Simulation summary

Formula & Symmetry & Functional & Result \\
\hline
Hf$_5$In$_5$Ti$_2$ & C2/m & DFT-r2SCAN & volume 21 Å³ per atom \\
Br$_2$ClTi & Amm2 & r2SCAN+U+rVV10 & electrons per atom (filled shells, Ti 3d) 2.5; band centre from the valence band top (filled shells, Ti 3d) -2.53 eV; electrons per atom (filled shells, Br 4p) 5.3; band centre from the valence band top (filled shells, Br 4p) -2.70 eV; electrons per atom (filled shells, Cl 3p) 5.4; band centre from the valence band top (filled shells, Cl 3p) -3.43 eV \\
NbO$_{12}$P$_4$ & C2/c & DFT-r2SCAN & gap slope with pressure 23.4 meV/GPa; computed gap slope with log volume -0.63 eV; computed least direct gap slope with log volume -0.58 eV; log moment slope with log volume -0.09; hydrostatic bulk modulus 27.1 GPa \\
C$_8$H$_4$F$_4$N$_2$O & P-1 & r2SCAN+rVV10 & electron density of states mass 0.92 m_e; effective density of conduction states at 300 K 2.2e+19 per cm³; distance to the next conduction band 0.38 eV; hole mass 6.5 m_e; hole density of states mass 7.6 m_e; effective density of valence states at 300 K 5.3e+20 per cm³ \\
Cu$_2$MgS$_3$SeSi & Cm & DFT-r2SCAN & elastic constant (C46) -0.3 GPa \\
Br$_6$GaK$_3$Na$_2$ & C2/m & r2SCAN+rVV10 & distance to the next valence band 1.15 eV \\
La2CBr2 & R-3m & r2SCAN+rVV10 & electron density of states mass 3.7 m_e; effective density of conduction states at 300 K 1.8e+20 per cm³; distance to the next conduction band 1.99 eV; hole mass 2.3 m_e; hole density of states mass 6.5 m_e; effective density of valence states at 300 K 4.2e+20 per cm³ \\
ordered CaGa$_{0.25}$Al$_{0.75}$ & Pmm2 & DFT-r2SCAN & absorption of a small sphere in water (400 to 700 nm) 29 μm²/μm³; absorption of a small sphere in water (700 to 1350 nm) 4.3 μm²/μm³ \\